{"compound": "wurtzite GaN", "space_group": "P63mc", "system": "interstitial Au, charge 0, spin 1/2, about C1 symmetry", "method": "r2SCAN on HSE06 geometries", "integrated spin density summed over all Au sites [electrons]": 0.01, "integrated spin density summed over all Ga sites [electrons]": 0.50, "integrated spin density summed over all N sites [electrons]": 0.49}
{"compound": "monoclinic gallium sesquioxide", "system": "O–H complex (O_{i}–H_{i}), M_tot = 1 μ_B at q = 0, M_tot = 0 μ_B at q = -1, metastable state at q = -1", "method": "DD-r2SCAN", "remark": "one charge is never the lowest (negative U); the host also self-traps holes; such values missed their lab check", "vertical photoluminescence energy for hole capture at charge -1 [eV]": 1.31, "vertical excitation energy from the VBM to the defect level, initial charge state 0 [eV]": 5.41}
{"compound": "bare Al(111) surface", "system": "ordered monolayer of the alkyne C10H18 (R-C≡CH → RCC* + ½ H2, R = octyl), 4.84 molecules/nm², 1 per cell", "method": "r2SCAN+rVV10 on rev-vdW-DF2 geometries", "remark": "this kind of calculation missed its lab check; such changes were mostly too negative; a thicker slab binds a little more weakly", "change in work function after coating (Δφ) [eV]": -1.58}
{"compound": "amorphous In-Ga-O with In:Ga = 1:5", "system": "Ga atom (bonded to 4 O; 3.75 Å from the defect) at interstitial H (charge -1; as a hydroxyl; nearest metals Ga at 2.4 Å, Ga at 2.5 Å, In at 2.6 Å, Ga at 3.0 Å and Ga at 3.1 Å)", "method": "LAK on r2SCAN geometries", "remark": "such values missed their lab check; a learned potential made the glass; metals trap two of the electrons, and in HSE06 such forms are almost never as stable as charge +1", "⁷¹Ga C_Q [MHz]": -14.7}
{"compound": "SiO2-on-silicon system with (110) substrate orientation", "system": "Si atom (bonded to 3 Si at 2.33 to 2.38 Å; 2.1 Å from the defect's centre; 3.0 Å into the Si from the interface) at a Si vacancy (charge -2; 2.9 Å into the Si from the interface) in a stack", "method": "PBEsol ΔSCF on HSE06 geometries", "remark": "atoms' shifts narrowly missed their lab check; one small model of the interface; the frozen core made Si's shifts 12% too large in test molecules", "Si 2p CLS vs. the same atom with the defect absent [eV]": -1.11, "initial-state term of ΔEB(Si 2p) relative to the same atom in the defect-free model [eV]": -0.92, "final-state relaxation contribution to the Si 2p BE shift vs. the same atom with no defect [eV]": -0.19}
{"compound": "α-cristobalite SiO2(101) with 4.9 single silanols per nm²", "system": "etch step (*CH2)SiF(CH3)2 + HCl(g) → *CH3 + SiClF(CH3)2(g) (HCl breaking the last Si-C back bond), 1.63 nm² cell", "method": "HSE06-D3(BJ)//r2SCAN+rVV10 with a CCSD(T) cluster correction", "remark": "not checked against measurements", "E_ads = E(surface + reactant) − E(surface) − E(reactant) [eV]": -0.39, "reaction energy from separated reactants to separated products [eV]": -0.57, "reaction energy from separated reactants to adsorbed products [eV]": -1.02, "energy required to desorb the volatile reaction product [eV]": 0.45}
{"compound": "clean Mo(110) surface", "system": "one impact of a neutral 25 eV Ar atom, normal incidence, aimed 0.1 Å from the topmost Mo atom, impact parameters 0.10 Å to top-layer Mo and 1.47 Å to Mo lying 2.1 Å below the top, slab temperature 0 K, depth measured from the topmost host atom (negative above it)", "method": "r2SCAN molecular dynamics", "remark": "one trajectory, not a mean", "distance between the projectile and the closest atom at time 41.7 fs [Å]": 2.60, "distance between the projectile and the closest atom at time 53.7 fs [Å]": 3.57, "distance between the projectile and the closest atom at time 65.3 fs [Å]": 4.03, "distance between the projectile and the closest atom at time 76.8 fs [Å]": 4.53}
{"compound": "gas-phase addition Nb((CH3)3CN)(N(CH3)2)3 + SiH2Cl2 → Nb(SiH2ClNC(CH3)3)(N(CH3)2)3Cl", "method": "ωB97X-D3(BJ)", "ΔS of reaction at 1 bar and 298 K [J/(mol K)]": -206.1, "vibrational zero-point term in ΔrH [kJ/mol]": 13.2}
{"compound": "BHCl/Rh(100) adsorption system", "method": "r2SCAN+rVV10//rev-vdW-DF2", "remark": "the same calculation in rev-vdW-DF2 missed its lab check; some starts fell apart, so it may be short-lived", "E_f [BH3(g)/HCl(g)/H2(g) reference] [eV]": -3.01}
{"compound": "wurtzite AlN", "space_group": "P63mc", "system": "Ni on Al's site, charge -2, spin 1/2, about Cs symmetry, nucleus: N with 3 Al at 1.81 to 1.83 Å and 1 Ni at 2.07 Å, 2.07 Å from the atom with the most spin, mean of 2 alike", "method": "r2SCAN on HSE06 geometries", "remark": "in a test radical the isotropic part was over 25% off the all-electron value", "isotropic part of the nitrogen-14 hyperfine tensor [MHz]": 3.04, "dipolar hyperfine coupling T of ¹⁴N (A∥ = A_iso + 2T) [MHz]": 1.28}
{"compound": "alpha-PbO2-type polymorph of TiO2 with 2 indium and 1 molybdenum co-substituted for titanium in every 16 formula units", "system": "most favorable arrangement found, no external stress", "method": "r2SCAN+rVV10", "remark": "this method missed its lab check; the rutile cell can't hold a distortion that may lower it; these methods wrongly put other TiO2 phases below rutile; the α-PbO2-type cell's phonons weren't tested", "energy relative to rutile [meV per formula unit]": -49.9}
{"compound": "α-Al2O3", "space_group": "R-3c", "system": "C on O's site next to N on O's site, in its lowest form at each charge", "method": "r2SCAN", "remark": "not checked against measurements", "defect relaxation volume for q = 0 [Å3]": 6.6}